With DD-PBE0 on HSE06 geometries, we obtain for niobium substituting for tin paired with indium substituting for tin in rutile SnO2 (charge +1, spin 1/2, about Cs symmetry, nucleus: Sn with 6 O at 2.06 to 2.08 Å, 3.7 Å from the atom with the most spin) (remark: the isotropic part lacks core polarization) an isotropic component of the tin-119 hyperfine tensor of 12.0 MHz and a ¹¹⁹Sn dipolar hyperfine coupling T (A∥ = a_iso + 2T) of -0.45 MHz.